[r²SCAN+rVV10] Mo(110)-(2×1) with 0.5 ML of O in threefold hollow sites, surface O atom (bonded to 3 Mo, and to B of the adsorbate; 0.2 Å above the adsorbate-free surface's top heavy atom; one of 2 alike) beside reacted B2H6 (split into B2H5 (on Mo and O) and H (on Mo)), coverage 0.89 per nm² (remark: other products may be lower): smallest bonded O–Mo distance = 2.09 Å, max. O-Mo bond distance = 2.22 Å, oxygen–boron bond distance to the adsorbate = 1.46 Å